DFT results

Crystal	Symmetry	System	Theory	Lowest zone-center optical phonon frequency (negative if imaginary) [cm-1]
Nb6AsP5	Cm	-	PET-MAD-S 1.6 (machine-learned potential)	121.1
PbMgSe2	P3m1	-	GGA-PBE	25.06
CdZnSSe	Pmm2, No. 25	-	GGA-PBE	60.24
ordered Cd₀.₂Hg₀.₈Te	I4̄m2, No. 119	-	PET-OMat-S+D3(BJ) (machine-learned potential)	20.87
GaP	-	(110) biaxial strain, ε_∥ = +2%, ε_⊥ = 0	GGA-PBEsol	334.4
WMoS₂Se₂	P3m1, No. 156	(0001) biaxial strain, ε_∥ = +2.4%, ε_⊥ = 0	PBE+D3(BJ)	26.55
SrV₂O₆	Fm3̄m, No. 225	-	PET-MAD-S 1.6+D3(BJ) (machine-learned potential)	-438.1
Sb2Te3	R-3m	-	PBEsol+D3(BJ)	59.12
Zn₃SSeTe	P3m1, No. 156	-	GGA-PBEsol	41.46
MgCdCl4	-	sheet	GGA-PBE	68.71
α-WSi₂	-	-1% isotropic strain within the (001) plane	PET-OMat-S (machine-learned potential)	266.1
PdTe₂	Pa3̄, No. 205	-	MACE-MPA-0 (machine-learned potential)	41.94